Compound & System & Method & Remark & log10 of the uptake rate ratio of Cu(111) to SiOCH at 150 °C & log10 of the uptake rate ratio of Cu(111) to SiOCH at 250 °C & log10 of the uptake rate ratio of Cu(111) to SiOCH at 350 °C \\
\hline
bare Cu(111) versus methylated amorphous SiO2 (SiOCH model) with 2.8 Si-CH3 per nm² and 1.4 OH per nm² & initial uptake of (2,4-dimethylpentadienyl)(ethylcyclopentadienyl)ruthenium after the inhibitor (dimethylamino)trimethylsilane (100 Pa; a full layer wherever it stays), precursor pressure of 10 Pa & transition-state theory on optB88-vdW//r2SCAN+rVV10 (no better than guessing on published processes) & r2SCAN+rVV10 missed its lab check on sticking probabilities; first steps on ideal surfaces, not a film's selectivity; one patch of a glass that a learned potential made; the slab may have a lower form; this approach missed its lab check on selectivity; uptake on Cu(111) may be too high; uptake on SiOCH is rough & 10.6 & 7.9 & 6.4 \\